Computed values

tetragonal K2NaOI [P4/mmm, No. 123] by r2SCAN meta-GGA => conduction-band effective mass 0.36 mₑ
triclinic CdHg5S4Se2 [P1, No. 1] by rVV10 => conduction-band effective mass 0.65 mₑ
hexagonal Cs3BO3 (cesium orthoborate) [P6_3/m, No. 176] by r2SCAN meta-GGA => conduction-band effective mass 0.87 mₑ
monoclinic Be2Si2PBi3 [C2, No. 5] by rVV10 => conduction-band effective mass 0.37 mₑ
orthorhombic BeHgCdSe3 [Imm2, No. 44] by BLYP (remark: doubtful: the gap is so narrow that the bands may be inverted) => conduction-band effective mass 0.04 mₑ
Li4BaAs2 [R-3m] by mBJ => conduction-band effective mass 0.51 mₑ
trigonal CsYSe2 [P-3m1, No. 164] by WC => conduction-band effective mass 0.49 mₑ
tetragonal Ca4AsS2Cl [I4/mmm, No. 139] by r2SCAN meta-GGA (remark: doubtful) => conduction-band effective mass 0.43 mₑ